r2SCAN+U run on tetragonal GaTaVO6 in P4_2nm, No. 102 finished: sizes of spin moments (with spin-orbit coupling, V) = 0.82 μB
r2SCAN run on tetragonal Sc4RuZn3 in P4/mmm, No. 123 finished: interband ε2 (3 eV) = 14, interband ε2 (5 eV) = 9.5
r2SCAN run on inverse spinel Zn2SnO4 in Imma finished: hole mass (along a) = 0.79 m_e, hole mass (along b) = 15 m_e
r2SCAN run on tetragonal MgZrSb in I4/mmm, No. 139 (remark: metallic, and in good metals electrons carry most of the heat) finished: bulk over shear modulus = 1.84, longitudinal sound speed = 4.70 km/s, transverse sound speed = 2.64 km/s, mean sound speed = 2.93 km/s, Debye temperature = 305 K, minimum lattice thermal conductivity = 0.68 W/(m K)
r2SCAN+U run on monoclinic NbVO4 in P2_1/c, No. 14 finished: field gradient Vzz (Nb) = -5.15 ×10²¹ V/m², field gradient's asymmetry (Nb) = 0.08, quadrupole coupling size (Nb) = 39.9 MHz, highest NQR line (Nb) = 6.64 MHz, field gradient Vzz (V) = -7.36 ×10²¹ V/m², field gradient's asymmetry (V) = 0.21
r2SCAN run on monoclinic Nb2Cr4Zn3C3 in C2/c, No. 15 finished: mean Bader charge (Nb) = 1.38 e, mean Bader charge (Cr) = 0.89 e, mean Bader charge (Zn) = -0.45 e, mean Bader charge (C) = -1.66 e
HSE06 run on USeI in Pmmn finished: calculated least direct gap = 1.63 eV
r2SCAN run on Ca2RhPd3Sn4 in P-4m2 finished: interband ε2 (3 eV) = 5.6, interband ε2 (5 eV) = 6.6
r2SCAN run on tetragonal ScMg3Cu4 in P4/mmm, No. 123 finished: mean Bader basin volume (Sc) = 11.2 Å³, mean Bader basin volume (Mg) = 6.0 Å³, mean Bader basin volume (Cu) = 24.1 Å³
r2SCAN run on orthorhombic Y5FeAg2 in Pbam, No. 55 finished: volume = 25.5 Å³/atom
r2SCAN run on orthorhombic YRuIn4 in Pmma, No. 51 finished: states at the Fermi level per eV per atom of its element (Y 4d) = 0.37, states at the Fermi level per eV per atom of its element (Ru 4d) = 0.53, states at the Fermi level per eV per atom of its element (In 5s) = 0.021, states at the Fermi level per eV per atom of its element (In 5p) = 0.20
r2SCAN run on ScTa2S4 in Imm2 finished: nearest neighbours (Ta–S) = 2.47 Å, nearest neighbours (Sc–S) = 2.57 Å
r2SCAN run on CsNH2SO3 in Pnma finished: electron mass (along c) = 0.49 m_e, electron mass (along b) = 0.51 m_e, electron mass (along a) = 0.59 m_e
r2SCAN+rVV10 run on TiNbSe4 in P2/m finished: absorption of a small sphere in water (400 to 700 nm) = 17 μm²/μm³, absorption of a small sphere in water (700 to 1350 nm) = 7.2 μm²/μm³
r2SCAN run on orthorhombic RbMgAlF6 in Imma, No. 74 finished: quadrupole coupling size (Mg) = 5.29 MHz, highest NQR line (Mg) = 1.56 MHz, field gradient Vzz (Al) = 1.45 ×10²¹ V/m², field gradient's asymmetry (Al) = 0.02, quadrupole coupling size (Al) = 5.15 MHz, highest NQR line (Al) = 1.55 MHz
r2SCAN+U run on cubic Ra2CdNpO6 in Fm-3m, No. 225 finished: net magnetic moment = 0.00 μB/atom
r2SCAN run on monoclinic Ti3Pt2Ga2 in C2/m, No. 12 finished: mean Bader basin volume (Ti) = 10.8 Å³, mean Bader basin volume (Pt) = 22.9 Å³, mean Bader basin volume (Ga) = 16.0 Å³
r2SCAN+rVV10 run on monoclinic hydrazoic acid in Cc, No. 9 finished: distance to the next valence band = 0.00 eV
r2SCAN+rVV10 run on Li2PaSnCl8 in P-1 finished: net magnetic moment = 0.08 μB/atom
r2SCAN+rVV10 run on Li2SrPbCl6 in R3 finished: mean Bader basin volume (Li) = 3.6 Å³, mean Bader basin volume (Sr) = 19.8 Å³, mean Bader basin volume (Pb) = 25.0 Å³, mean Bader basin volume (Cl) = 30.8 Å³
r2SCAN run on monoclinic Ag8Zn2Sn in C2/m, No. 12 finished: mean Bader basin volume (Ag) = 18.8 Å³, mean Bader basin volume (Zn) = 13.5 Å³, mean Bader basin volume (Sn) = 21.2 Å³
r2SCAN run on orthorhombic LiYSiO4 in Pnma, No. 62 finished: electron density of states mass = 0.60 m_e, effective density of conduction states at 300 K = 1.2e+19 per cm³, distance to the next conduction band = 0.68 eV, hole mass = 4.1 m_e, hole density of states mass = 9.7 m_e, effective density of valence states at 300 K = 7.6e+20 per cm³
r2SCAN run on monoclinic Sr4Pd2Al3 in C2/m, No. 12 finished: resistivity times mean free path along worst axis = 42.6 ×10⁻¹⁶ Ω m²
r2SCAN run on Ac2AgPuO8 in P-1 finished: mean electron effective mass = 1.60 m_e
r2SCAN run on HfTaMo2 in P4/mmm finished: permittivity at 633 nm (ε1) = -5.0, permittivity at 633 nm (ε2) = 12
r2SCAN run on monoclinic LaPd9Au3 in C2/m, No. 12 finished: plasma frequency = 3.16 eV, rms Fermi velocity = 2.82 ×10⁵ m/s, resistivity times mean free path = 16.6 ×10⁻¹⁶ Ω m², lowest plasma frequency = 2.83 eV, highest plasma frequency = 3.67 eV, resistivity times mean free path along best axis = 13.4 ×10⁻¹⁶ Ω m²
r2SCAN run on tetragonal HfPt9In2 in P4/mmm, No. 123 finished: shear modulus = 81.2 GPa, Young's modulus = 218 GPa, Poisson ratio = 0.34, density = 18.6 g/cm³, hydrostatic bulk modulus = 227 GPa, universal anisotropy index = 0.25
r2SCAN run on monoclinic YAg3In2 in C2/m, No. 12 finished: resistivity times mean free path along worst axis = 31.0 ×10⁻¹⁶ Ω m²
r2SCAN run on monoclinic AgBiO2 in C2/m, No. 12 finished: electrons per atom (filled shells, Ag 4d) = 9.7, band centre from the valence band top (filled shells, Ag 4d) = -2.64 eV, electrons per atom (filled shells, Bi 6s) = 1.7, band centre from the valence band top (filled shells, Bi 6s) = -8.45 eV, electrons per atom (filled shells, Bi 6p) = 1.4, band centre from the valence band top (filled shells, Bi 6p) = -3.70 eV
r2SCAN run on orthorhombic ZrAuSb2 in Amm2, No. 38, 121Sb Mössbauer spectrum finished: mean isomer shift against InSb = -0.56 mm/s
HSE06 run on monoclinic CsCaMnBr5 in C2/c, No. 15 finished: calculated least direct gap = 5.30 eV
r2SCAN run on RbSbF6 in R-3 finished: hole mass (in the ab plane) = 23 m_e, hole mass (along c) = 42 m_e